Calculated properties

| Formula | Symmetry | System | measured | Functional | Result |
|---|---|---|---|---|---|
| bismuth oxyselenide | I4/mmm | - | - | LDA | lowest optical phonon at the zone centre (negative if imaginary) 42.58 cm⁻¹ |
| Ti2HfCN2 | P3m1 | - | - | PET-OMAD-S (machine-learned potential) | lowest optical phonon at the zone centre (negative if imaginary) 144.5 cm⁻¹ |
| In5AlP6 | P3m1 | - | - | GFN1-xTB (tight binding) | lowest optical phonon at the zone centre (negative if imaginary) 31.34 cm⁻¹ |
| In4S5Se | C2 | +1% uniaxial strain parallel to [100] | - | PET-OMAD-S (machine-learned potential) | lowest optical phonon at the zone centre (negative if imaginary) 56.05 cm⁻¹ |
| magnesium iron hydride | Fm-3m | - | - | MACE-MPA-0 (machine-learned potential) | lowest optical phonon at the zone centre (negative if imaginary) 191.9 cm⁻¹ |
| Zr2Cu | I4/mcm | - | - | MACE-MPA-0 (machine-learned potential) | lowest optical phonon at the zone centre (negative if imaginary) 66.45 cm⁻¹ |
| BaPbSn2O6 | P4/mmm | - | - | SevenNet-l3i5 (machine-learned potential) | lowest optical phonon at the zone centre (negative if imaginary) -81.17 cm⁻¹ |
| ReSSe | R3m | - | - | PBE+D3(BJ) | lowest optical phonon at the zone centre (negative if imaginary) 159.5 cm⁻¹ |
| Cd2SeTe | R3m | on the lattice of Hg2SeTe | - | r2SCAN | lowest optical phonon at the zone centre (negative if imaginary) 31.85 cm⁻¹ |
| hexagonal lanthanum oxide | P-3m1 | under biaxial strain of +3% in the (0001) plane, other dimensions fixed | unstrained La2O3 (P-3m1): electronic permittivity = 4 (from refractive index squared), refractive index = 1.89 (at 2000 nm) | PBEsol | lowest optical phonon at the zone centre (negative if imaginary) 96.02 cm⁻¹; mean electronic relative permittivity 4.837; long-wavelength refractive index (mean over directions) 2.199; birefringence (extraordinary less ordinary index) 0.001 |
| rutile tin dioxide | - | -1.5% uniaxial strain parallel to [001] | - | PBEsol | lowest optical phonon at the zone centre (negative if imaginary) 99.75 cm⁻¹ |
| GeSSe | P3m1 | - | - | rVV10 | lowest optical phonon at the zone centre (negative if imaginary) 103.4 cm⁻¹ |
| CaAl2Si2 | P-3m1 | +3% biaxial strain in the (0001) plane, other dimensions held | - | SevenNet-0 (machine-learned potential) | lowest optical phonon at the zone centre (negative if imaginary) 88.87 cm⁻¹ |
| aluminum arsenide | - | +2.25% equibiaxial strain in (001) | unstrained AlAs (zincblende, F-43m): electronic permittivity = 8.18 | PBEsol | lowest optical phonon at the zone centre (negative if imaginary) 341.2 cm⁻¹; mean electronic relative permittivity 9.777 |
| SrAl2Te4 | I422 | - | - | PET-OMat-S (machine-learned potential) | lowest optical phonon at the zone centre (negative if imaginary) 35.46 cm⁻¹ |
| Cu2PbGeS4 | I-4 | -1.2% equibiaxial strain in (001) | - | r2SCAN | lowest optical phonon at the zone centre (negative if imaginary) 37.68 cm⁻¹ |